Calculated properties

TlMnTeO6 [P312] | r2SCAN meta-GGA | imaginary part of the interband dielectric function at 0.5 eV 0.00 | imaginary part of the interband dielectric function at 0.75 eV 0.04 | imaginary part of the interband dielectric function at 1 eV 0.55 | imaginary part of the interband dielectric function at 1.25 eV 2.0 | imaginary part of the interband dielectric function at 1.5 eV 3.3 | imaginary part of the interband dielectric function at 2 eV 4.4
monoclinic Sc2CoP [P21/m] | r2SCAN meta-GGA | average net Bader charge per Sc atom 1.51 e | average net Bader charge per Co atom -1.34 e | average net Bader charge per P atom -1.68 e
tetragonal HfZrPdAu [P4mm] | r2SCAN meta-GGA | D(EF) 0.49 per eV per atom
ZrAsTe [Immm] | r2SCAN meta-GGA | imaginary part of the interband dielectric function at 3 eV 16 | imaginary part of the interband dielectric function at 5 eV 11